- Pd2Si (palladium silicide) (#189), Be-for-Pd substitution (BePd), most favorable crystallographically distinct site: r2SCAN q_Bader(Be) 1.53 e, local magnetic moment on Be 0 μ_B, defect relaxation volume -2.1 Å³, closest Be-Si contact 2.47 angstrom, closest Be-Pd contact 2.57 angstrom